Computed values

With PET-OMAD-S (machine-learned potential), we obtain for trigonal CaScAu₂Ga₂ [#164] (at 8 GPa) a volume per atom of 17.8 Å³ per atom.

Calculations on Li3N [Pm-3m] (+2% uniaxial strain along [001]) with DD-r²SCANH yield a calculated direct gap E_g,dir of 3.077 eV.